Calculated properties

* tetragonal I6Rb2Te, neutral vacant rubidium site (Va_{Rb}), 36-atom cell, chemical potentials of the pure elements: r²SCAN E_f 4.44 eV
* ordered Sn0.125Ge0.8125Si0.0625 in Cm, neutral germanium interstitial (Ge_{i}), 32-atom cell, chemical potentials of the pure elements: HSE06 (remark: doubtful: it includes the strain energy of another functional's geometry) E_f 3.49 eV